Calculated properties

| Formula | Symmetry | Method | Magnetic moment per atom [μB/atom] |
|---|---|---|---|
| UNBr | R-3m, no. 166 | r²SCAN+rVV10 | 0.7 |
| CeYCl3 | C2/m | r²SCAN+U | 0.0 |